r2SCAN+rVV10 predicts that RuO4 adsorbed on a full inhibitor layer of 3-hexyne (bound by hexyne → C6H9* + ½ H2; 3.2 per nm²), less one molecule per cell, on clean ruthenium (0001) surface (1.57 nm² cell) has a d(O_ads–Ru_surf), shortest of 2.08 angstrom, a height of the precursor Ru atom above the topmost heavy atom of the undisturbed layer of -1.3 angstrom and a Q_Bader(adsorbate) of -1.99 e.